DFT results

Compound	Case	Theory	Remark	Result
slab model of the monoclinic HfO₂ (111) surface (P21/c, free-standing, 3 cation layers)	H₂O adsorbed on both faces, 4 per 49 Å² on each	PBEsol on r2SCAN+rVV10 geometries	not checked against measurements	excess energy over the bulk monoclinic (P21/c) polymorph and free H₂O molecules at 0 K -122.4 meV per cation
isolated slab with 6 metal-atom layers built from bulk non-polar Pbcn Hf₀.₅Zr₀.₅O₂ in the (100) orientation	Miller indices referred to a 4.9 × 5.7 × 5.2 Å cell, alternating Hf and Zr planes, 2 H₂O adsorbed per 30 Å² cell on each surface	PBEsol on r2SCAN+rVV10 geometries	not checked against measurements	excess energy over the bulk monoclinic (P21/c) polymorph and free H₂O molecules at 0 K 112.3 meV per cation; energy of the parent bulk crystal relative to the bulk monoclinic (P21/c) phase 146.2 meV per cation
slab model of the monoclinic ZrO₂ (111) surface (P21/c, free-standing, 8 cation layers)	H₂O adsorbed on both faces, 4 per 49 Å² on each	PBEsol on r2SCAN+rVV10 geometries	not checked against measurements	excess energy over the bulk monoclinic (P21/c) polymorph and free H₂O molecules at 0 K -44.4 meV per cation